HSE06 + Boltzmann transport with a constant mean free path run on Heusler InZrAu₂ (Fm3̄m), at the r2SCAN equilibrium geometry (remark: the same calculation in r2SCAN missed its lab check) finished: ordinary weak-field Hall coefficient at 295 K (negative if electron-like) = -4.29 ×10⁻¹⁰ m³/C
LAK + Boltzmann transport with a constant mean free path run on In₃Au₃Sr (Pmmn), structure optimized with r2SCAN, axes chosen so that c > b > a (remark: the same calculation in r2SCAN missed its lab check; a component's sign depends on the scattering that is assumed) finished: ordinary weak-field Hall coefficient at 295 K (negative if electron-like) (field along a) = 1.84 ×10⁻¹⁰ m³/C, ordinary weak-field Hall coefficient at 295 K (negative if electron-like) (field along b) = 2.17 ×10⁻¹⁰ m³/C, ordinary weak-field Hall coefficient at 295 K (negative if electron-like) (field along c) = 1.79 ×10⁻¹⁰ m³/C, ordinary weak-field Hall coefficient at 295 K (negative if electron-like) (averaged over directions) = 1.93 ×10⁻¹⁰ m³/C
r2SCAN+SOC + Boltzmann transport with a constant mean free path run on Ta5B6 (Cmmm), r2SCAN structure, axes a < c < b (remark: the same calculation in r2SCAN missed its lab check) finished: ordinary weak-field Hall coefficient at 295 K (negative if electron-like) (field along a) = -5.51 ×10⁻¹⁰ m³/C, ordinary weak-field Hall coefficient at 295 K (negative if electron-like) (field along b) = -2.51 ×10⁻¹⁰ m³/C, ordinary weak-field Hall coefficient at 295 K (negative if electron-like) (field along c) = -0.903 ×10⁻¹⁰ m³/C, ordinary weak-field Hall coefficient at 295 K (negative if electron-like) (averaged over directions) = -2.98 ×10⁻¹⁰ m³/C
LAK + Boltzmann transport with a constant mean free path run on CdAuSr (Pnma), after r2SCAN structural relaxation, unit cell with b < a < c (remark: the same calculation in r2SCAN missed its lab check) finished: ordinary weak-field Hall coefficient at 295 K (negative if electron-like) (field along a) = 3.85 ×10⁻¹⁰ m³/C, ordinary weak-field Hall coefficient at 295 K (negative if electron-like) (field along b) = -4.37 ×10⁻¹⁰ m³/C, ordinary weak-field Hall coefficient at 295 K (negative if electron-like) (field along c) = 3.48 ×10⁻¹⁰ m³/C, ordinary weak-field Hall coefficient at 295 K (negative if electron-like) (averaged over directions) = 0.987 ×10⁻¹⁰ m³/C
r2SCAN+SOC + Boltzmann transport with a constant mean free path run on Ru₇Sc₄Ge₆ (Im3̄m), at the r2SCAN equilibrium geometry (remark: the same calculation in r2SCAN missed its lab check; the mean Hall coefficient's sign depends on the scattering that is assumed) finished: ordinary weak-field Hall coefficient at 295 K (negative if electron-like) = 1.17 ×10⁻¹⁰ m³/C
HSE06 + Boltzmann transport with a constant relaxation time run on shandite-type Pb₂Rh₃S₂, at the r2SCAN equilibrium geometry (remark: the same calculation in r2SCAN missed its lab check on Hall coefficients for a constant mean free path) finished: ordinary weak-field Hall coefficient at 295 K (negative if electron-like) (field along a) = -1.73 ×10⁻¹⁰ m³/C, ordinary weak-field Hall coefficient at 295 K (negative if electron-like) (field along c) = 0.788 ×10⁻¹⁰ m³/C, ordinary weak-field Hall coefficient at 295 K (negative if electron-like) (averaged over directions) = -0.893 ×10⁻¹⁰ m³/C
LAK + Boltzmann transport with a constant relaxation time run on La4C5Cl2 (C2/m), r2SCAN structure, axes b < c < a (remark: the same calculation in r2SCAN missed its lab check on Hall coefficients for a constant mean free path) finished: ordinary weak-field Hall coefficient at 295 K (negative if electron-like) (averaged over directions) = -8.28 ×10⁻¹⁰ m³/C
HSE06 + Boltzmann transport with a constant mean free path run on In₃Co (P4₂/mnm), at the r2SCAN equilibrium geometry (remark: the same calculation in r2SCAN missed its lab check; the mean Hall coefficient's sign depends on the scattering that is assumed) finished: ordinary weak-field Hall coefficient at 295 K (negative if electron-like) (field along a) = 9.09 ×10⁻¹⁰ m³/C, ordinary weak-field Hall coefficient at 295 K (negative if electron-like) (field along c) = -3.16 ×10⁻¹⁰ m³/C, ordinary weak-field Hall coefficient at 295 K (negative if electron-like) (averaged over directions) = 5.00 ×10⁻¹⁰ m³/C
r2SCAN+SOC + Boltzmann transport with a constant mean free path run on CaPtCd (Pnma), r2SCAN structure, axes b < a < c (remark: the same calculation in r2SCAN missed its lab check) finished: ordinary weak-field Hall coefficient at 295 K (negative if electron-like) (field along a) = 0.065 ×10⁻¹⁰ m³/C, ordinary weak-field Hall coefficient at 295 K (negative if electron-like) (field along b) = -3.40 ×10⁻¹⁰ m³/C, ordinary weak-field Hall coefficient at 295 K (negative if electron-like) (field along c) = -0.017 ×10⁻¹⁰ m³/C, ordinary weak-field Hall coefficient at 295 K (negative if electron-like) (averaged over directions) = -1.12 ×10⁻¹⁰ m³/C
PBEsol + Boltzmann transport with a constant relaxation time run on ReAl₆ (Cmcm), after r2SCAN structural relaxation, unit cell with b < a < c (remark: the same calculation in r2SCAN missed its lab check on Hall coefficients for a constant mean free path; the mean Hall coefficient's sign depends on the scattering that is assumed; so anisotropic that a polycrystal's value can lie far from the mean) finished: ordinary weak-field Hall coefficient at 295 K (negative if electron-like) (field along a) = 0.682 ×10⁻¹⁰ m³/C, ordinary weak-field Hall coefficient at 295 K (negative if electron-like) (field along b) = 1.13 ×10⁻¹⁰ m³/C, ordinary weak-field Hall coefficient at 295 K (negative if electron-like) (field along c) = 0.844 ×10⁻¹⁰ m³/C, ordinary weak-field Hall coefficient at 295 K (negative if electron-like) (averaged over directions) = 0.886 ×10⁻¹⁰ m³/C
HSE06 + Boltzmann transport with a constant relaxation time run on GaPt₃ (I4/mcm), at the r2SCAN equilibrium geometry (remark: the same calculation in r2SCAN missed its lab check on Hall coefficients for a constant mean free path; the lattice has imaginary phonons at 295 K in one or more functionals; the mean Hall coefficient's sign depends on the scattering that is assumed) finished: ordinary weak-field Hall coefficient at 295 K (negative if electron-like) (field along a) = 0.181 ×10⁻¹⁰ m³/C, ordinary weak-field Hall coefficient at 295 K (negative if electron-like) (field along c) = 1.17 ×10⁻¹⁰ m³/C, ordinary weak-field Hall coefficient at 295 K (negative if electron-like) (averaged over directions) = 0.510 ×10⁻¹⁰ m³/C
PBEsol + Boltzmann transport with a constant relaxation time run on Rh₂Si (Pnma), after r2SCAN structural relaxation, unit cell with b < a < c (remark: the same calculation in r2SCAN missed its lab check on Hall coefficients for a constant mean free path) finished: ordinary weak-field Hall coefficient at 295 K (negative if electron-like) (field along a) = 0.815 ×10⁻¹⁰ m³/C, ordinary weak-field Hall coefficient at 295 K (negative if electron-like) (field along b) = -2.50 ×10⁻¹⁰ m³/C, ordinary weak-field Hall coefficient at 295 K (negative if electron-like) (field along c) = -2.96 ×10⁻¹⁰ m³/C, ordinary weak-field Hall coefficient at 295 K (negative if electron-like) (averaged over directions) = -1.55 ×10⁻¹⁰ m³/C